HSE06 on r2SCAN+rVV10 geometries run on an antiparallel bilayer of WS2 on MoS2 in AbA BaB stacking, sites lettered from the bottom, anions in capitals, strained to a common lattice (remark: not checked against measurements) finished: E_VBM(Γ) − E_vac (top side) = -5.832 eV, fraction of the VBM state localized on layer 1 from the bottom = 37 %, fraction of the VBM state localized on layer 2 from the bottom = 63 %, CBM energy at the K point referenced to the top-surface vacuum level = -4.198 eV, projected weight of the lowest-energy conduction band state on layer 1 from the bottom = 100 %, projected weight of the lowest-energy conduction band state on layer 2 from the bottom = 0.00 %
optB86b-vdW run on 5-layer stack of WSe2 in AbA CaC AbA BcB CbC stacking, stacking written from the bottom layer up, anion sites capitalized (remark: not checked against measurements) finished: valence band maximum with respect to the top-surface vacuum level = -5.087 eV, E_CBM w.r.t. the vacuum above the top surface = -4.019 eV
optB86b-vdW run on MoSe2 (4 layers, AbA BcB CaC BcB from bottom to top), stacking written from the bottom layer up, anion sites capitalized (remark: not checked against measurements) finished: valence band maximum with respect to the top-surface vacuum level = -5.180 eV, E_CBM w.r.t. the vacuum above the top surface = -4.218 eV
HSE06 on r2SCAN+rVV10 geometries run on monolayer H-WTe2 on a polar monolayer of α-In2Se3, 2×2 on √3×√3 cells, rotated by 30°, the polar layer strained to fit, the polar layer's dipole towards H-WTe2, which lies on its fourfold side (remark: not checked against measurements) finished: valence band maximum relative to the vacuum above (at K in the supercell's folded zone) = -5.004 eV, fraction of the VBM state localized on layer 1 from the bottom = 0.00 %, fraction of the VBM state localized on layer 2 from the bottom = 100 %, conduction band edge Ec at the supercell Γ point with respect to the vacuum above the slab = -4.000 eV, projected weight of the lowest-energy conduction band state on layer 1 from the bottom = 92 %, projected weight of the lowest-energy conduction band state on layer 2 from the bottom = 8 %
optB86b-vdW run on bilayer of H-WSTe (Te-W-S from the bottom) on MoSe2 in AbA BcB stacking, stacking written from the bottom layer up, anion sites capitalized, lattice mismatch fully accommodated by strain (remark: not checked against measurements) finished: valence band maximum with respect to the top-surface vacuum level = -5.971 eV, E_CBM w.r.t. the vacuum above the top surface = -5.346 eV
r2SCAN+rVV10 run on 2D SnS (monolayer, SnS prototype), armchair-direction strain of +4%, laterally clamped, geometry optimization from a polar state (remark: not checked against measurements) finished: E_VBM(Γ) − E_vac (top side) = -5.067 eV, CBM at 0.80 of Γ→Y vs. vacuum (top surface) = -3.151 eV
HSE06 on r2SCAN+rVV10 geometries run on bilayer van der Waals heterostructure of SnS2 on GaS in the antiparallel AbbA CbA configuration, stacking written from the bottom layer up, anion sites capitalized, lattice mismatch fully accommodated by strain (remark: not checked against measurements) finished: valence-band maximum (VBM) energy referenced to the upper vacuum level, at a fraction 0.24 of the path from Γ to K = -6.659 eV, fraction of the VBM state localized on layer 1 from the bottom = 93 %, fraction of the VBM state localized on layer 2 from the bottom = 7 %, CBM at M vs. vacuum (top surface) = -4.882 eV, projected weight of the lowest-energy conduction band state on layer 1 from the bottom = 2 %, projected weight of the lowest-energy conduction band state on layer 2 from the bottom = 98 %
HSE06 on r2SCAN+rVV10 geometries run on a 7-layer stack of H-MoTe2 in AbA BcB CaC AbA BcB CaC AbA stacking, sites lettered from the bottom, anions in capitals (remark: not checked against measurements) finished: VBM at K relative to the vacuum level above = -5.207 eV, fraction of the VBM state localized on layer 1 from the bottom = 0.00 %, fraction of the VBM state localized on layer 2 from the bottom = 0.00 %, fraction of the VBM state localized on layer 3 from the bottom = 0.00 %, fraction of the VBM state localized on layer 4 from the bottom = 0.00 %, fraction of the VBM state localized on layer 5 from the bottom = 0.00 %
HSE06 on r2SCAN+rVV10 geometries run on a 3-layer stack of WS2 in AbA BcB CbC stacking, sites lettered from the bottom, anions in capitals (remark: not checked against measurements) finished: E_VBM(Γ) − E_vac (top side) = -5.619 eV, fraction of the VBM state localized on layer 1 from the bottom = 20 %, fraction of the VBM state localized on layer 2 from the bottom = 58 %, fraction of the VBM state localized on layer 3 from the bottom = 22 %, CBM energy at the K point referenced to the top-surface vacuum level = -3.852 eV, projected weight of the lowest-energy conduction band state on layer 1 from the bottom = 100 %
optB86b-vdW run on AbA CaC configuration of single-layer MoSSe atop single-layer MoSe2 with the Se face of the Se-Mo-S sandwich in contact, stacking written from the bottom layer up, anion sites capitalized, lattice mismatch fully accommodated by strain (remark: not checked against measurements) finished: valence band maximum with respect to the top-surface vacuum level = -6.004 eV, E_CBM w.r.t. the vacuum above the top surface = -4.777 eV
rev-vdW-DF2 run on two-layer vdW heterostructure stacked AbA CbC with WSe2 beneath MoSSe (Se-Mo-S from the bottom), stacking written from the bottom layer up, anion sites capitalized, lattice mismatch fully accommodated by strain (remark: not checked against measurements) finished: valence band maximum with respect to the top-surface vacuum level = -6.044 eV, E_CBM w.r.t. the vacuum above the top surface = -4.759 eV
HSE06 on r2SCAN+rVV10 geometries run on bilayer of PtSSe (S-Pt-Se from the bottom) on H-MoTe2 in AbA BcA stacking, stacking written from the bottom layer up, anion sites capitalized, lattice mismatch fully accommodated by strain (remark: not checked against measurements) finished: VBM at K relative to the vacuum level above = -4.850 eV, fraction of the VBM state localized on layer 1 from the bottom = 100 %, fraction of the VBM state localized on layer 2 from the bottom = 0.00 %, CBM at 0.77 of Γ→K vs. vacuum (top surface) = -3.884 eV, projected weight of the lowest-energy conduction band state on layer 1 from the bottom = 9 %, projected weight of the lowest-energy conduction band state on layer 2 from the bottom = 91 %
HSE06 on r2SCAN+rVV10 geometries run on 3-layer MoS2 slab with the stacking sequence AbA BcB CaC, stacking written from the bottom layer up, anion sites capitalized (remark: not checked against measurements) finished: E_VBM(Γ) − E_vac (top side) = -5.875 eV, fraction of the VBM state localized on layer 1 from the bottom = 16 %, fraction of the VBM state localized on layer 2 from the bottom = 57 %, fraction of the VBM state localized on layer 3 from the bottom = 26 %, CBM energy at the K point referenced to the top-surface vacuum level = -4.317 eV, projected weight of the lowest-energy conduction band state on layer 1 from the bottom = 100 %
LDA run on an antiparallel bilayer of HfSe2 on GaSe in AbbA BaC stacking, sites lettered from the bottom, anions in capitals, strained to a common lattice (remark: not checked against measurements) finished: valence band maximum with respect to the top-surface vacuum level = -5.615 eV, E_CBM w.r.t. the vacuum above the top surface = -5.275 eV
HSE06 on r2SCAN+rVV10 geometries run on 5-layer stack of BN in Ab Bc Ab Ca Ab stacking, stacking written from the bottom layer up, anion sites capitalized (remark: not checked against measurements) finished: valence-band maximum (VBM) energy referenced to the upper vacuum level, at a fraction 0.95 of the path from Γ to K = -6.554 eV, fraction of the VBM state localized on layer 1 from the bottom = 0.00 %, fraction of the VBM state localized on layer 2 from the bottom = 0.00 %, fraction of the VBM state localized on layer 3 from the bottom = 8 %, fraction of the VBM state localized on layer 4 from the bottom = 76 %, fraction of the VBM state localized on layer 5 from the bottom = 16 %
rev-vdW-DF2 run on bilayer of WSSe (Se-W-S from the bottom) on MoSSe (S-Mo-Se from the bottom) in AbA BcB stacking, stacking written from the bottom layer up, anion sites capitalized, lattice mismatch fully accommodated by strain (remark: not checked against measurements) finished: valence band maximum with respect to the top-surface vacuum level = -5.956 eV, E_CBM w.r.t. the vacuum above the top surface = -4.654 eV
HSE06 on r2SCAN+rVV10 geometries run on antiparallel bilayer of GaS on H-MoTe2 in AbA CbbC stacking, stacking written from the bottom layer up, anion sites capitalized, lattice mismatch fully accommodated by strain (remark: not checked against measurements) finished: VBM at K relative to the vacuum level above = -5.189 eV, fraction of the VBM state localized on layer 1 from the bottom = 100 %, fraction of the VBM state localized on layer 2 from the bottom = 0.00 %, CBM energy at the K point referenced to the top-surface vacuum level = -3.736 eV, projected weight of the lowest-energy conduction band state on layer 1 from the bottom = 100 %, projected weight of the lowest-energy conduction band state on layer 2 from the bottom = 0.00 %
r2SCAN+rVV10 run on antiparallel PtSe2/ZrS2 heterobilayer with AbC AcB stacking (PtSe2 on top), stacking written from the bottom layer up, anion sites capitalized, lattice mismatch fully accommodated by strain (remark: not checked against measurements) finished: valence-band maximum (VBM) energy referenced to the upper vacuum level, at a fraction 0.14 of the path from Γ to K = -5.951 eV, fraction of the VBM state localized on layer 1 from the bottom = 2 %, fraction of the VBM state localized on layer 2 from the bottom = 98 %, CBM at M vs. vacuum (top surface) = -5.277 eV, projected weight of the lowest-energy conduction band state on layer 1 from the bottom = 99 %, projected weight of the lowest-energy conduction band state on layer 2 from the bottom = 1 %
r2SCAN+rVV10 run on bilayer of α-In2Se3 (fourfold side down) in AbBcA BaAcB stacking, stacking written from the bottom layer up, anion sites capitalized (remark: not checked against measurements; rough, as the gap is nearly or fully closed; a layer's own planes slip at some shifts, so it may keep its form only by symmetry) finished: vacuum-aligned VBM (top-side vacuum, at fractional distance 0.30 from Γ to M) = -6.706 eV, fraction of the VBM state localized on layer 1 from the bottom = 0.00 %, fraction of the VBM state localized on layer 2 from the bottom = 100 %, conduction band edge at Γ with respect to the vacuum level above the slab = -6.638 eV, projected weight of the lowest-energy conduction band state on layer 1 from the bottom = 92 %, projected weight of the lowest-energy conduction band state on layer 2 from the bottom = 8 %
LDA run on a bilayer of GaSe-type Ga2SSe (Se-Ga-Ga-S from the bottom) on H-MoTe2 in AbA CaaC stacking, sites lettered from the bottom, anions in capitals, strained to a common lattice (remark: not checked against measurements) finished: valence band maximum with respect to the top-surface vacuum level = -5.356 eV, E_CBM w.r.t. the vacuum above the top surface = -4.307 eV
rev-vdW-DF2 with spin-orbit coupling run on AbC/AcB structure of antiparallel (AP) bilayer HfS2, P⊥ = 4 GPa, sites bottom → top, anions uppercase (remark: not checked against measurements) finished: E_VBM(Γ) − E_vac (top side) = -6.382 eV, fraction of the VBM state localized on layer 1 from the bottom = 58 %, fraction of the VBM state localized on layer 2 from the bottom = 42 %, CBM at M vs. vacuum (top surface) = -5.344 eV, projected weight of the lowest-energy conduction band state on layer 1 from the bottom = 40 %, projected weight of the lowest-energy conduction band state on layer 2 from the bottom = 60 %
optB86b-vdW run on bilayer van der Waals heterostructure of SnS2 on GaSe in the antiparallel AbbA CbA configuration, stacking written from the bottom layer up, anion sites capitalized, lattice mismatch fully accommodated by strain (remark: not checked against measurements) finished: valence band maximum with respect to the top-surface vacuum level = -6.055 eV, E_CBM w.r.t. the vacuum above the top surface = -5.464 eV
optB86b-vdW run on stack of α-In2Se3-type In2S3 (fourfold side up), α-In2Se3-type In2S3 (fourfold side down) and α-In2Se3-type In2S3 (fourfold side down) (bottom to top) in AcBbA BcCaB CaAbC stacking, stacking written from the bottom layer up, anion sites capitalized (remark: not checked against measurements; rough, as the gap is nearly or fully closed) finished: valence band maximum with respect to the top-surface vacuum level = -7.157 eV, E_CBM w.r.t. the vacuum above the top surface = -7.199 eV
rev-vdW-DF2 with spin-orbit coupling run on 2D heterojunction of monolayer WS2 and polar α-In2Se3-structured monolayer Ga2S3, 2×2 on √3×√3 R30°, polar layer lattice-matched by strain and polarized away from WS2, contact on its octahedral side (remark: not checked against measurements) finished: valence band maximum relative to the vacuum above (at K in the supercell's folded zone) = -5.733 eV, fraction of the VBM state localized on layer 1 from the bottom = 0.00 %, fraction of the VBM state localized on layer 2 from the bottom = 100 %, conduction band edge Ec at the supercell Γ point with respect to the vacuum above the slab = -5.376 eV, projected weight of the lowest-energy conduction band state on layer 1 from the bottom = 92 %, projected weight of the lowest-energy conduction band state on layer 2 from the bottom = 8 %